| formula | space group | functional | heat of formation [eV/atom] |
|---|---|---|---|
| ordered RbCl0.25Br0.75 | Pm-3m | DFT-PBEsol | -1.9 |